formula	symmetry	system	theory	remark	result
RuRhAl$_{12}$	Amm2	neutral N interstitial, relative to the pure elements, supercell of 28 atoms	PBEsol	-	E$_f$ -1.61 eV
Ni3Fe	P4/mmm	(110) surface, 7.0 Å film	HSE12s	-	calculated VBM–CBM gap 0.00 eV
ordered MoS$_{0.5}$Te$_{1.5}$	Pmn2$_1$	sheet, 2L	evGW0@r2SCAN	-	calculated VBM–CBM gap 1.27 eV
Ti$_2$Fe$_3$Pt$_4$	C2/m	-	MACE-MPA-0 (machine-learned potential)	-	V/N 14.5 Å³ per atom
Nb$_6$CN$_2$	P$\bar{3}$1m	-	PBEsol	-	density of states N(E) averaged over approximately E$_F$ ± 0.2 eV 0.362 states/eV per atom; Hill shear modulus 127.7 GPa; Young's modulus (Voigt–Reuss–Hill average) 331.0 GPa; C$_{11}$ 435.9 GPa; C$_{12}$ 181.4 GPa; C$_{13}$ 189.7 GPa
HfCoSi$_3$ (100)	Cmmm	film thickness 5.7 Å	HSE06	doubtful: it includes the strain energy of another functional's geometry	surface energy γ 2.11 J m⁻²
IrSbS	Pca21	(010) surface, 18.1 Å film	SevenNet-l3i5 (machine-learned potential)	-	surface energy γ 0.82 J m⁻²
SrScAgTe$_3$	Cmcm	-	PBEsol	doubtful: the gap is so narrow that the bands may be inverted	hole effective mass m$_h$* harmonically averaged over directions 0.234 mₑ
Cr5Ir	P4/mmm	-	r2SCAN	doubtful	density of states N(E) averaged over approximately E$_F$ ± 0.2 eV 0.552 states/eV per atom; spin polarization near the Fermi level 61.32 %; highest spin magnetic moment among all atomic sites 2.149 Bohr magnetons
Ti2MoC2Si	P3m1	-	HSE06	-	density of states N(E) averaged over approximately E$_F$ ± 0.4 eV 0.314 states/eV per atom
ZrMo$_3$C$_2$N$_2$ (010)	C2/m	film thickness 4.4 Å	r2SCAN	-	workfunction 4.27 eV
Ti4In3	P63/m	(10-10) surface, 13.8 Å film	HSE06	doubtful: it includes the strain energy of another functional's geometry	surface energy γ 1.82 J m⁻²
AuTlBr$_4$	C2/m	sheet, 4L	rVV10	-	ionisation energy 6.79 eV
In$_3$Al$_3$PAs$_5$	Pm	substitutional Te on the As site (site 3 of 5), 1 out of 10	r2SCAN+rVV10	-	calculated largest gap near E$_F$ 1.079 eV; calculated HOMO-LUMO gap 0.000 eV
Ga$_4$Al$_2$N$_3$P$_3$	R3	-	SevenNet-l3i5 (machine-learned potential)	-	bulk modulus B$_0$ 79 GPa
Y$_3$Mn$_2$Ge$_7$	Cmmm	substitutional Si on the Ge site (site 2 of 4), 7.14% Si substitution	r2SCAN	-	density of states N(E) averaged over approximately E$_F$ ± 0.4 eV 0.543 states/eV per atom